low-density amorphous structure of InGaZnO4 at 5.24 grams per cubic centimetre, O atom (bonded to 2 In and 2 Zn; 3.36 Å from the defect) at an O vacancy holding one H (charge -1; as H on metal; the missing O was bonded to 1 In and 2 Zn; nearest metals In at 1.7 Å, Zn at 1.8 Å, Zn at 1.9 Å, Zn at 2.5 Å and Zn at 3.2 Å) / HSE06 on r²SCAN geometries (remark: such values missed their lab check; a learned potential made the glass; metals trap two of the electrons, and in HSE06 such forms are almost never as stable as charge +1) / ¹⁷O C_Q: 1.98 MHz
a-InGaZnO (In:Ga:Zn = 4:2:3), O atom (bonded to 1 Ga and 3 Zn; to 1 Ga and 2 Zn without the defect; 3.17 Å from the defect) at an O vacancy (charge 0; the missing O was bonded to 1 In, 1 Ga and 1 Zn; nearest metals Ga at 1.6 Å, Zn at 1.7 Å, In at 2.3 Å, In at 3.0 Å and Zn at 3.1 Å) / LAK on r²SCAN geometries (remark: such values missed their lab check; a learned potential made the glass; the sign means little, as η is near 1) / ¹⁷O C_Q: -2.86 MHz
amorphous In-Ga-Zn oxide (In:Ga:Zn = 1:3:2), O atom (neighbours Ga at 1.85 Å (which has 4 O), Ga at 1.86 Å (4 O), In at 2.30 Å (6 O); 2.38 Å from the defect) at an O vacancy (charge 0; the missing O was bonded to 1 In and 3 Ga; nearest metals Ga at 1.4 Å, Ga at 1.5 Å, Ga at 2.4 Å, In at 2.4 Å and Ga at 3.2 Å) / DFT-r2SCAN (remark: such values missed their lab check; a learned potential made the glass) / ¹⁷O C_Q: 5.77 MHz / η_Q: 0.45
amorphous In-Ga-Zn oxide (In:Ga:Zn = 10:1:1), O atom (bonded to 3 In at 2.08 to 2.25 Å), defect-free, quenched sample 4 / LAK on r²SCAN geometries (remark: such values missed their lab check; a learned potential made the glass) / ¹⁷O C_Q: 3.47 MHz
a-InGaZnO (In:Ga:Zn = 2:2:1), O atom (bonded to 2 In, 1 Ga and 1 Zn; 3.35 Å from the defect) at interstitial H (charge -1; as a hydroxyl; nearest metals Ga at 2.3 Å, In at 2.5 Å, In at 2.7 Å, In at 2.9 Å and Zn at 3.2 Å) / HSE06 on r²SCAN geometries (remark: such values missed their lab check; a learned potential made the glass; metals trap two of the electrons, and in HSE06 such forms are almost never as stable as charge +1) / ¹⁷O C_Q: 3.30 MHz
a-InGaZnO (In:Ga:Zn = 3:1:1), O atom (bonded to 2 In, 1 Ga and 1 Zn; 3.83 Å from the defect) at an O vacancy holding one H (charge +1; as H on metal; the missing O was bonded to 3 In; nearest metals In at 2.1 Å, In at 2.1 Å, In at 2.1 Å, Ga at 3.5 Å and In at 3.8 Å) / LAK on r²SCAN geometries (remark: such values missed their lab check; a learned potential made the glass) / ¹⁷O C_Q: 2.43 MHz
a-InGaZnO (In:Ga:Zn = 2:1:1), O atom (of a hydroxyl; neighbours Zn at 1.97 Å (which has 4 O), In at 2.23 Å (6 O), In at 2.30 Å (5 O); H at 0.987 Å; 0.99 Å from the defect) at interstitial H (charge -1; as a hydroxyl; nearest metals Zn at 2.5 Å, Ga at 2.8 Å, In at 2.8 Å, In at 3.0 Å and In at 3.0 Å) / DFT-r2SCAN (remark: such values missed their lab check; a learned potential made the glass; it may ionize in a larger cell; metals trap two of the electrons, and in HSE06 such forms are almost never as stable as charge +1) / ¹⁷O C_Q: -5.55 MHz / η_Q: 0.08
a-InGaZnO (In:Ga:Zn = 5:1:3), O atom (bonded to 1 In, 1 Ga and 1 Zn at 1.82 to 2.16 Å), defect-free, melt-quenched sample 1 / DFT-r2SCAN (remark: such values missed their lab check; a learned potential made the glass) / ¹⁷O C_Q: 5.48 MHz / η_Q: 0.82
amorphous In2O3 (a-In2O3), O atom (bonded to 3 In; 2.75 Å from the defect) at interstitial H (charge -1; as H on metal; nearest metals In at 1.7 Å, In at 2.0 Å, In at 3.0 Å, In at 3.1 Å and In at 3.1 Å) / DFT-r2SCAN (remark: such values missed their lab check; a learned potential made the glass; usually not the lowest form at this charge; includes a lasting rearrangement of the glass) / ¹⁷O C_Q: 5.10 MHz / η_Q: 0.19